Simulation summary

Within DFT-PBEsol, Al randomly substituted for Nb in tetragonal Al3Nb (space group I4/mmm, #139) (D0₂₂ structure, 3.1 defects per 100 lattice sites, i.e. 12% of the Nb sublattice) is found to have an atomic RMSD from ideal lattice sites of 0.05 Å and a largest principal strain against the perfect crystal at equal volume (in any cell, uncertain by up to 2 points) of 1.0 %.

one Co atom on free-standing pristine graphene, at 4% biaxial tension was studied in rev-vdW-DF2 on r²SCAN+rVV10 geometries (remark: not checked against measurements), where its out-of-plane migration barrier through the layer from the landing site equals 4.52 eV.